Calculated properties

| formula | case | functional | remark | result |
|---|---|---|---|---|
| *BH3 → *BH2 + *H on N(CH3)2*-precovered Mo(110), 2.7 N(CH3)2* nm⁻² | in-plane cell area 1.12 nm² | RPBE//rev-vdW-DF2 | - | activation energy (Ea) relative to the adsorbed reactant state 0.26 eV; reverse activation energy relative to the separately adsorbed products 0.53 eV; TS energy shift, covered minus clean surface, gas-referenced -0.08 eV |
| reaction Pt(CH2CHCH2)2* → Pt(CH2CHCH2)(CH2CHCH)* + H* on Si-terminated PtSi(011) (axes b < a < c) precovered with 5.7 I per nm² | in-plane cell area 1.58 nm² | RPBE//rev-vdW-DF2 | the surface itself rearranges; the layer rearranges into a higher form than its reference, and a lower one may exist; an adsorbed state may be short-lived; only an estimate, as no saddle converged; the reactant is unbound in this method, so this means little | activation energy (Ea) relative to the adsorbed reactant state 1.06 eV |
| *CH3CH2I → *CH2CH2I + *H on CO*-precovered Ru(0001), 9.8 CO* nm⁻² | in-plane cell area 1.02 nm² | optB88-vdW//rev-vdW-DF2 | the same calculation in rev-vdW-DF2 missed its lab check on clean surfaces' barriers; only an estimate, as no saddle converged; further bonds break past the saddle | activation energy (Ea) relative to the adsorbed reactant state 1.29 eV |
| dissociation of adsorbed Ru(C6H6) into adsorbed Ru and adsorbed C6H6 on the mixed Al/Ru-terminated RuAl(110) surface | - | optB88-vdW//rev-vdW-DF2 | the same calculation in rev-vdW-DF2 missed its lab check | activation energy (Ea) relative to the adsorbed reactant state 1.14 eV |
| reaction Ti(CH3)Cp2* → Ti(CH3)(Cp)* + (Cp)* on Si-terminated C49-TiSi2(021) (axes a < c < b) | - | optB88-vdW//rev-vdW-DF2 | the same calculation in rev-vdW-DF2 missed its lab check; DFT didn't follow the whole path | activation energy (Ea) relative to the adsorbed reactant state 0.99 eV |
| H2(ads) → 2 H(ads) on the Rh(111) surface with a preadsorbed hfac coverage of 1.9 nm⁻² | 1.57 nm² cell, hfac: hexafluoroacetylacetonate | RPBE//rev-vdW-DF2 | - | activation energy (Ea) relative to the adsorbed reactant state 0.05 eV; reverse activation energy relative to the separately adsorbed products 0.57 eV; apparent activation energy relative to the gas-phase reactant 0.02 eV |
| the reaction SiHCl3* → SiCl3* + H* on Si-terminated tetragonal WSi2(112) precovered with 4.0 N(CH3)2 per nm² | 1.24 nm² cell | rev-vdW-DF2 | this method missed its lab check on clean surfaces' barriers; the barrier may be too low, as DFT didn't follow the whole path | activation energy (Ea) relative to the adsorbed reactant state 0.88 eV; apparent activation energy relative to the gas-phase reactant 0.51 eV |
| the reaction H2O* → OH* + H* on Ir(211) precovered with 1.6 (MeCp) per nm² | 1.82 nm² cell | rev-vdW-DF2 | this method missed its lab check on clean surfaces' barriers | activation energy (Ea) relative to the adsorbed reactant state 0.55 eV; reverse activation energy relative to the separately adsorbed products 1.30 eV |
| the reaction AlCl3* → AlCl2* + Cl* on Al-terminated θ-CuAl2(001) precovered with 1.1 iPr-amd per nm² | 1.83 nm² cell, iPr-amd: N,N'-diisopropylacetamidinate | RPBE//rev-vdW-DF2 | - | activation energy (Ea) relative to the adsorbed reactant state 0.27 eV; apparent activation energy relative to the gas-phase reactant -0.59 eV |
| the reaction cyclo[C(CH)CHCHCHCH]* → CHCHCHCHCCH* on Hf/N-terminated HfN(100) | - | optB88-vdW//rev-vdW-DF2 | the same calculation in rev-vdW-DF2 missed its lab check | activation energy (Ea) relative to the adsorbed reactant state 1.42 eV |
| CH2C(C)CH2* → CH2C(C)CH* + H* step on the (001) face of Al/Cu-terminated η2-CuAl, indexed with b < c < a | - | RPBE//rev-vdW-DF2 | - | activation energy (Ea) relative to the adsorbed reactant state 2.04 eV |
| reaction Ni(dmap)2* → Ni(dmap)* + dmap* on Al/Ni-terminated NiAl(110) precovered with 21.9 Ni per nm² | 1.64 nm² cell, dmap: 1-dimethylamino-2-propoxide | optB88-vdW//rev-vdW-DF2 | the same calculation in rev-vdW-DF2 missed its lab check on clean surfaces' barriers; the program warned about an electronic state; DFT didn't follow the whole path | activation energy (Ea) relative to the adsorbed reactant state 0.31 eV; apparent activation energy relative to the gas-phase reactant -2.72 eV |
| I transfer from adsorbed SiI2 to the Mo/Si-terminated tetragonal MoSi2(110) surface to give SiI* and I* | - | optB88-vdW//rev-vdW-DF2 | the same calculation in rev-vdW-DF2 missed its lab check; the saddle has no imaginary mode on a rigid slab | activation energy (Ea) relative to the adsorbed reactant state 0.01 eV; apparent activation energy relative to the gas-phase reactant -3.27 eV |
| loss of one H atom from adsorbed CH3N(CH2)CH3 to the surface, forming CH3N(CH2)CH2* and H*, on Al-terminated Ni2Al3(10-11) | - | optB88-vdW//rev-vdW-DF2 | the same calculation in rev-vdW-DF2 missed its lab check | activation energy (Ea) relative to the adsorbed reactant state 1.42 eV |
| the reaction SiH2I2* → SiHI2* + H* on Si-terminated CoSi2(111) precovered with 6.3 CH2CHCH2 per nm² | 1.12 nm² cell | r2SCAN+rVV10//rev-vdW-DF2 | the same calculation in rev-vdW-DF2 missed its lab check on clean surfaces' barriers; the surface itself rearranges; the layer rearranges into a higher form than its reference, and a lower one may exist; the search may have missed a lower arrangement of the layer; the barrier may be too low, as DFT didn't follow the whole path | activation energy (Ea) relative to the adsorbed reactant state 2.13 eV; apparent activation energy relative to the gas-phase reactant 1.64 eV |
| SiH3N(CH3)2* → SiH2N(CH3)2* + H* on Cl-precovered Ni/Si-terminated NiSi(111) (6.9 Cl/nm²) | in-plane cell area 1.16 nm² | r2SCAN+rVV10//rev-vdW-DF2 | the same calculation in rev-vdW-DF2 missed its lab check on clean surfaces' barriers; the surface itself rearranges; the layer rearranges into a higher form than its reference, and a lower one may exist | activation energy (Ea) relative to the adsorbed reactant state 0.70 eV; apparent activation energy relative to the gas-phase reactant -0.12 eV |
| formation of SiH2Cl* and Cl* from SiH2Cl2* on the Co/Si-terminated CoSi(100) slab with CO preadsorbed at a surface density of 3.4 nm⁻² | in-plane cell area 1.17 nm² | RPBE//rev-vdW-DF2 | the barrier may be too high, as the path starts above the reactants' lowest state | activation energy (Ea) relative to the adsorbed reactant state 0.75 eV; reverse activation energy relative to the separately adsorbed products 0.85 eV; apparent activation energy relative to the gas-phase reactant 0.05 eV |
| reaction AlCl* → Al* + Cl* on Al/Rh-terminated RhAl(110) precovered with 5.9 Cl per nm² | in-plane cell area 1.01 nm² | r2SCAN+rVV10//rev-vdW-DF2 | the same calculation in rev-vdW-DF2 missed its lab check on clean surfaces' barriers; an adsorbed state may be short-lived; only an estimate, as no saddle converged | activation energy (Ea) relative to the adsorbed reactant state 1.60 eV; reverse activation energy relative to the separately adsorbed products 0.15 eV |
| the reaction Si(CH3)3(OCH(CH2N(CH3)2)(CH3))* → dmap* + Si(CH3)3* on Cu(111) | dmap: 1-dimethylamino-2-propoxide | RPBE//rev-vdW-DF2 | the reactant is unbound in this method, so this means little | activation energy (Ea) relative to the adsorbed reactant state 2.49 eV |
| splitting of surface-bound Mo(NH3)I2 into surface-bound Mo(NH2)I2 and one hydrogen adatom on the (001) face of beta-Mo2N terminated by molybdenum and nitrogen | - | rev-vdW-DF2 | this method missed its lab check; the barrier may be too low, as DFT didn't follow the whole path | activation energy (Ea) relative to the adsorbed reactant state 1.02 eV |
| surface AlH(CH3)2 splitting into AlH(CH3) and CH3, all adsorbed, on Al/Co-terminated CoAl(110) precovered with 6.6 Cl per nm² | in-plane cell area 0.91 nm² | RPBE//rev-vdW-DF2 | the barrier may be too high, as the path starts above the reactants' lowest state; further bonds break past the saddle | activation energy (Ea) relative to the adsorbed reactant state 0.59 eV; apparent activation energy relative to the gas-phase reactant -0.31 eV |
| the reaction SiHCl3* → SiHCl2* + Cl* on Si-terminated NiSi2(111) precovered with 7.8 CO per nm² | 1.15 nm² cell | rev-vdW-DF2 | this method missed its lab check on clean surfaces' barriers; the surface itself rearranges; the layer rearranges into a lower form than its reference; the layer has a lower arrangement that the search missed; counts from the reactant's rearranged layer; the top may be too high, as its layer is in a higher form than the reactant's; the layer is metastable; the barrier may be too low, as DFT didn't follow the whole path | activation energy (Ea) relative to the adsorbed reactant state 2.17 eV |
| reaction CCHCHCHC* → CHCHCHC* + C* on Ru/Si-terminated CsCl-type RuSi(110) precovered with 14.4 Si per nm² | in-plane cell area 0.97 nm² | rev-vdW-DF2 | this method missed its lab check on clean surfaces' barriers; the surface itself rearranges; the barrier may be too high, as the path starts above the reactants' lowest state; the layer rearranges into a higher form than its reference, and a lower one may exist | activation energy (Ea) relative to the adsorbed reactant state 1.72 eV; reverse activation energy relative to the separately adsorbed products 0.95 eV |
| reaction ZrCp2Cl* → ZrCp2* + Cl* on Al-terminated D023-ZrAl3(110) | - | rev-vdW-DF2 | this method missed its lab check; the barrier may be far too high, as the path may not begin at the reactant's lowest pose | activation energy (Ea) relative to the adsorbed reactant state 0.81 eV |